Calculated properties

We ran RPBE on PBEsol geometries on Sn solute substituting for Al at the edge dislocation with Burgers vector 1/2⟨110⟩ in Al (space group Fm-3m, No. 225) (Burgers vector 1/2⟨110⟩, line along ⟨112⟩, glide plane (111), one defect per 9.8 Å of line) (remark: the same calculation in r2SCAN missed its lab check) and found that its defect–dislocation binding energy, positive for attraction is 0.48 eV. We ran dielectric-dependent r2SCAN hybrid on r2SCAN geometries on a vacant Ga site at the Ga-core 30° Shockley partial dislocation in GaAs (space group F-43m, No. 216) (Burgers vector 1/6⟨112⟩, line along ⟨110⟩, glide plane (111), core structure: glide set, with its core atoms paired along the line, one defect per 16.0 Å of line) (remark: the same calculation in r2SCAN missed its lab check in Si; includes the potential of a charged line, which depends on the cell) and found that its defect–dislocation interaction energy at E_F = E_g/2 above the VBM, attraction counted as positive, charge -1 at the core and -2 in bulk is 1.69 eV. We ran r2SCAN on PBEsol geometries on interstitial B at the ⟨100⟩ edge dislocation in W (space group Im-3m) (Burgers vector ⟨100⟩, line along ⟨011⟩, glide plane (011), one defect per 8.9 Å of line) (remark: this method missed its lab check) and found that its defect–dislocation binding energy, positive for attraction is 4.00 eV. We ran GGA-PBEsol on Nb solute substituting for Ir at the edge dislocation with Burgers vector 1/2⟨110⟩ in Ir (space group Fm-3m, No. 225) (Burgers vector 1/2⟨110⟩, line along ⟨112⟩, glide plane (111), one defect per 9.4 Å of line) (remark: the same calculation in r2SCAN missed its lab check in other metals) and found that its defect–dislocation binding energy, positive for attraction is 0.66 eV. When magnesium on the gallium sublattice at a threading edge dislocation with b = 1/3⟨11-20⟩ in GaN (space group P63mc, No. 186) (Burgers vector 1/3⟨11-20⟩, line along [0001], glide plane (1-100), core structure: 5/7 ring, one defect per 10.4 Å of line) is calculated with HSE06 on r2SCAN geometries (remark: the same calculation in r2SCAN missed its lab check in Si; an atom probe ranks the edge and mixed cores the other way), the defect–dislocation binding energy at E_F = E_V + 1.6 eV, positive for attraction is 1.03 eV and the defect–dislocation binding energy at E_F = E_V + 2.8 eV, positive for attraction is 0.81 eV. When C_Si at the 60° perfect dislocation in Si (space group Fd-3m, No. 227) (Burgers vector 1/2⟨110⟩, line along ⟨110⟩, glide plane (111), core structure: glide set, with a 5/7 ring and its core atoms paired along the line, one defect per 15.4 Å of line) is calculated with HSE06 on r2SCAN geometries (remark: the same calculation in r2SCAN missed its lab check), the defect–dislocation interaction energy at defect charge q = 0, with attraction counted as positive is 1.37 eV. We ran r2SCAN on PBEsol geometries on Ti substituting for Ru at the basal ⟨a⟩ edge dislocation in Ru (space group P63/mmc, No. 194) (Burgers vector 1/3⟨11-20⟩, line along ⟨1-100⟩, glide plane (0001), one defect per 9.3 Å of line) (remark: this method missed its lab check in other metals) and found that its defect–dislocation binding energy, positive for attraction is 1.21 eV. When H_i at the 90° C-core Shockley partial in the basal plane of SiC (space group P63mc, No. 186) (4H polytype, Burgers vector 1/3⟨1-100⟩, line along ⟨11-20⟩, glide plane (0001), core structure: glide set, with the double-period reconstruction, one defect per 12.3 Å of line) is calculated with dielectric-dependent r2SCAN hybrid on r2SCAN geometries (remark: the same calculation in r2SCAN missed its lab check in Si), the defect–dislocation interaction energy at E_F = E_g/2 above the VBM, attraction counted as positive, charge 0 at the core and +1 in bulk is 2.13 eV. When phosphorus replacing germanium at the Shockley partial of 30° character in Ge (space group Fd-3m, No. 227) (Burgers vector 1/6⟨112⟩, line along ⟨110⟩, glide plane (111), core structure: glide set, with its core atoms paired along the line, one defect per 16.1 Å of line) is calculated with HSE06 on r2SCAN geometries (remark: the same calculation in r2SCAN missed its lab check in Si; an electronic state is unsure), the defect–dislocation interaction energy at defect charge q = +1, with attraction counted as positive is 0.30 eV. When interstitial nitrogen at the prism-plane ⟨a⟩-type edge dislocation in Co (space group P63/mmc, No. 194) (Burgers vector 1/3⟨11-20⟩, line along [0001], glide plane (1-100), one defect per 8.2 Å of line) is calculated with RPBE (remark: the same calculation in r2SCAN missed its lab check in other metals), the defect–dislocation binding energy, positive for attraction is 0.52 eV. When Mo on Rh's site at the 1/2⟨110⟩ edge dislocation in Rh (space group Fm-3m) (Burgers vector 1/2⟨110⟩, line along ⟨112⟩, glide plane (111), one defect per 9.3 Å of line) is calculated with RPBE on PBEsol geometries (remark: the same calculation in r2SCAN missed its lab check in other metals), the defect–dislocation binding energy, positive for attraction is 0.20 eV. When substitutional Sc on the Mo site at the 1/2⟨111⟩ screw dislocation in Mo (space group Im-3m, No. 229) (Burgers vector 1/2⟨111⟩, line along ⟨111⟩, one defect per 8.1 Å of line) is calculated with r2SCAN on PBEsol geometries (remark: this method missed its lab check in other metals), the defect–dislocation binding energy, positive for attraction is 0.23 eV. We ran GGA-PBEsol on F_i at the pure edge dislocation, b = (1/2)⟨110⟩, in Cu (space group Fm-3m, No. 225) (Burgers vector 1/2⟨110⟩, line along ⟨112⟩, glide plane (111), one defect per 8.7 Å of line) (remark: the same calculation in r2SCAN missed its lab check) and found that its defect–dislocation binding energy, positive for attraction is 1.12 eV. When H_i at the pure edge dislocation, b = (1/2)⟨111⟩, in Nb (space group Im-3m, No. 229) (Burgers vector 1/2⟨111⟩, line along ⟨112⟩, glide plane (110), one defect per 8.0 Å of line) is calculated with r2SCAN on PBEsol geometries (remark: this method missed its lab check in other metals), the defect–dislocation binding energy, positive for attraction is 0.16 eV. When the Al vacancy at the threading screw (c-type) dislocation in AlN (space group P63mc) (Burgers vector [0001], line along [0001], lowest core structure found, one defect per 10.0 Å of line) is calculated with r2SCAN meta-GGA (remark: this method missed its lab check in Si; the core shifts or is rebuilt, so it depends on the defects' spacing), the defect–dislocation binding energy at E_F = E_V + 1.18 eV, positive for attraction is 8.56 eV and the defect–dislocation binding energy at E_F = E_V + 3.33 eV, positive for attraction is 4.30 eV.